{"compound": "(023)-oriented triclinic Ti-Nb-Mo compound Ti4Nb3Mo2 surface", "space_group": "P-1, No. 2", "method": "DFT-r2SCAN", "surface formation energy [J m⁻²]": 2.29}
{"compound": "rhombohedral Li2ZrTeO6", "space_group": "R3, No. 146", "method": "r²SCAN+rVV10", "density ρ [g/cc]": 5.14, "energy above the convex hull of competing phases [meV per atom]": -4, "E_coh per atom [eV/atom]": 5.24}
{"compound": "LiTlTi4(PO4)6", "space_group": "R-3", "method": "DFT-HSE06", "V/N [Å^3/atom]": 12.8}
{"compound": "BaPdGe", "space_group": "P213", "method": "DFT-r2SCAN", "density ρ [g/cc]": 6.66, "energy above the convex hull of competing phases [meV per atom]": -102, "E_coh per atom [eV/atom]": 4.16, "electronic density of states at the Fermi level N(E_F) [per eV per atom]": 0.22}
{"compound": "tetragonal Cu4Hg8Ga3RhS16", "space_group": "I-4, No. 82", "method": "DFT-r2SCAN", "density ρ [g/cc]": 6.35, "energy above the convex hull of competing phases [meV per atom]": 66, "E_coh per atom [eV/atom]": 2.90, "electronic density of states at the Fermi level N(E_F) [per eV per atom]": 0.10}
{"compound": "(112)-oriented tetragonal AgCuHgGeTe4 surface", "space_group": "I-4, No. 82", "method": "r²SCAN+rVV10", "surface formation energy [J m⁻²]": 0.46}
{"compound": "hexagonal niobium sulfide (Nb3S4)", "space_group": "P63/m, No. 176", "system": "(11-20) slab", "method": "DFT-r2SCAN", "surface formation energy [J m⁻²]": 0.92}
{"compound": "hexagonal lutetium gallium oxide (LuGaO3)", "space_group": "P63cm, No. 185", "method": "DFT-r2SCAN", "V/N [Å^3/atom]": 11.8}